Calculated properties

* ZnIn2TeSe3 (space group P1): r2SCAN+rVV10 average net Bader charge per Zn atom 0.75 e, average net Bader charge per In atom 1.04 e, average net Bader charge per Te atom -0.51 e, average net Bader charge per Se atom -0.77 e
* PdSc2Si3 (space group Fmmm): r²SCAN plasma energy ħω_p 3.29 eV, √⟨v_F²⟩ 3.98 ×10⁵ m/s, ρ_0λ product 19.0 ×10⁻¹⁶ Ω m², smallest principal plasma frequency 3.14 eV, maximum plasma energy ħω_p 3.52 eV, ρλ along the most favorable axis 16.5 ×10⁻¹⁶ Ω m²
* AgPt5Fe4 (space group P4/mmm): r²SCAN iron 3d density of states at the Fermi energy per eV per iron atom 0.89, platinum 5d density of states at the Fermi energy per eV per platinum atom 0.27, silver 4d density of states at the Fermi energy per eV per silver atom 0.087
* Sn6Nb6Y (space group Immm): r²SCAN average Bader volume of Y 16.6 Å³, average Bader volume of Nb 17.6 Å³, average Bader volume of Sn 25.9 Å³
* BiGa2Au3 (space group Pmmn): r²SCAN Re ε_r at 633 nm wavelength -13, imaginary dielectric function ε_2(633 nm) 27
* C13H6CrO5 (space group P-1): r2SCAN+rVV10 E(VB) − E(VB−1) 0.00 eV
* ZnTl4Br6 (space group P4/mnc): r2SCAN+rVV10 electric field gradient V_zz at Tl 5.89 ×10²¹ V/m², EFG asymmetry parameter η at the Tl site 0.56, electric field gradient V_zz at Zn -6.72 ×10²¹ V/m², EFG asymmetry parameter η at the Zn site 0.00, magnitude of C_Q(Zn) 19.8 MHz, highest Zn NQR frequency 5.94 MHz
* Mg4Pd2Pt (space group R-3m): r²SCAN minimum Mg–Pd interatomic distance 2.67 Å, minimum Mg–Pt interatomic distance 2.73 Å